Computed values

* amorphous indium zinc oxide with an atomic In:Zn ratio of 5:1, In atom (bonded to 5 O; 3.07 Å from the defect) at interstitial H (charge -1; as a hydroxyl; nearest metals Zn at 2.5 Å, Zn at 2.7 Å, In at 2.8 Å, In at 2.8 Å and In at 2.9 Å): r²SCAN (remark: such values missed their lab check, which had only other elements; a learned potential made the glass; it may ionize in a larger cell; metals trap two of the electrons, and in HSE06 such forms are almost never as stable as charge +1) ¹¹⁵In nuclear quadrupole coupling constant (C_Q) 209 MHz, electric field gradient asymmetry parameter 0.35
* amorphous indium gallium oxide with an atomic In:Ga ratio of 2:1, In atom (bonded to 6 O at 2.11 to 2.39 Å), defect-free, melt-quenched sample 5: r²SCAN with semicore states (remark: such values missed their lab check, which had only other elements; a learned potential made the glass) ¹¹⁵In nuclear quadrupole coupling constant (C_Q) -165 MHz
* amorphous In-Zn oxide (In:Zn = 2:1), In atom (with a share of the trapped electrons; neighbours O at 2.20, 2.23, 2.25 and 2.28 Å; nearest metal Zn at 2.56 Å; 2.7 Å from the defect) at interstitial H (charge -1; as a hydroxyl; nearest metals Zn at 2.5 Å, Zn at 2.7 Å, In at 2.7 Å, In at 3.0 Å and In at 3.0 Å): LAK on r²SCAN geometries (remark: such values missed their lab check, which had only other elements; a learned potential made the glass; the structure isn't a minimum in HSE06; it may ionize in a larger cell; metals trap two of the electrons, and in HSE06 such forms are almost never as stable as charge +1; includes a lasting rearrangement of the glass) ¹¹⁵In nuclear quadrupole coupling constant (C_Q) -329 MHz, electric field gradient asymmetry parameter 0.30
* amorphous indium gallium oxide with an atomic In:Ga ratio of 3:1, In atom (bonded to 6 O; 2.99 Å from the defect) at interstitial H (charge -1; as a hydroxyl; nearest metals In at 2.6 Å, In at 2.6 Å, In at 3.0 Å, In at 3.0 Å and Ga at 3.2 Å): r²SCAN (remark: such values missed their lab check, which had only other elements; a learned potential made the glass; it may ionize in a larger cell; metals trap two of the electrons, and in HSE06 such forms are almost never as stable as charge +1; includes a lasting rearrangement of the glass) ¹¹⁵In nuclear quadrupole coupling constant (C_Q) -317 MHz, electric field gradient asymmetry parameter 0.82
* amorphous indium gallium zinc oxide with an atomic ratio of In:Ga:Zn = 4:1:1, In atom (bonded to 6 O; 2.99 Å from the defect) at interstitial H (charge +1; as a hydroxyl; nearest metals In at 2.7 Å, Zn at 2.7 Å, Zn at 2.8 Å, In at 2.8 Å and In at 2.9 Å): r²SCAN (remark: such values missed their lab check, which had only other elements; a learned potential made the glass) ¹¹⁵In nuclear quadrupole coupling constant (C_Q) -241 MHz, electric field gradient asymmetry parameter 0.63
* amorphous indium gallium zinc oxide with an atomic ratio of In:Ga:Zn = 10:1:1, In atom (bonded to 5 O; 3.50 Å from the defect) at an O vacancy (charge +2; the missing O was bonded to 2 In and 1 Ga; nearest metals Ga at 2.1 Å, In at 2.4 Å, In at 2.4 Å, Zn at 2.9 Å and In at 3.5 Å): r²SCAN (remark: such values missed their lab check, which had only other elements; a learned potential made the glass; the sign means little, as η is near 1) ¹¹⁵In nuclear quadrupole coupling constant (C_Q) -160 MHz, electric field gradient asymmetry parameter 0.94
* amorphous In-Zn oxide (In:Zn = 1:1), In atom (bonded to 6 O; 3.95 Å from the defect) at interstitial H (charge -1; as a hydroxyl; nearest metals In at 2.6 Å, Zn at 2.6 Å, In at 2.6 Å, In at 2.9 Å and Zn at 2.9 Å): LAK on r²SCAN geometries (remark: such values missed their lab check, which had only other elements; a learned potential made the glass; metals trap two of the electrons, and in HSE06 such forms are almost never as stable as charge +1; includes a lasting rearrangement of the glass) ¹¹⁵In nuclear quadrupole coupling constant (C_Q) 307 MHz
* amorphous indium gallium zinc oxide with an atomic ratio of In:Ga:Zn = 3:1:1, In atom (with a share of the trapped electrons; neighbours O at 2.11, 2.17, 2.40 and 2.42 Å; nearest metal Zn at 2.57 Å; 2.39 Å from the defect) at an O vacancy holding one H (charge -1; as H on metal; the missing O was bonded to 2 In and 2 Zn; nearest metals Zn at 1.7 Å, Zn at 1.9 Å, In at 2.4 Å, Zn at 2.5 Å and Ga at 3.2 Å): LAK on r²SCAN geometries (remark: such values missed their lab check, which had only other elements; a learned potential made the glass; it may ionize in a larger cell; metals trap two of the electrons, and in HSE06 such forms are almost never as stable as charge +1; includes a lasting rearrangement of the glass; the sign means little, as η is near 1) ¹¹⁵In nuclear quadrupole coupling constant (C_Q) -354 MHz, electric field gradient asymmetry parameter 0.98
* amorphous indium gallium zinc oxide with an atomic ratio of In:Ga:Zn = 3:2:1, In atom (bonded to 5 O at 2.06 to 2.23 Å), defect-free, melt-quenched sample 7: r²SCAN with semicore states (remark: such values missed their lab check, which had only other elements; a learned potential made the glass) ¹¹⁵In nuclear quadrupole coupling constant (C_Q) -129 MHz
* In2O3 in the amorphous phase, In atom (bonded to 4 O; to 5 O without the defect; 3.07 Å from the defect) at interstitial H (charge -1; as a hydroxyl; nearest metals In at 2.5 Å, In at 2.7 Å, In at 2.9 Å, In at 2.9 Å and In at 3.1 Å): LAK on r²SCAN geometries (remark: such values missed their lab check, which had only other elements; a learned potential made the glass; the structure isn't a minimum in HSE06; it may ionize in a larger cell; metals trap two of the electrons, and in HSE06 such forms are almost never as stable as charge +1) ¹¹⁵In nuclear quadrupole coupling constant (C_Q) -239 MHz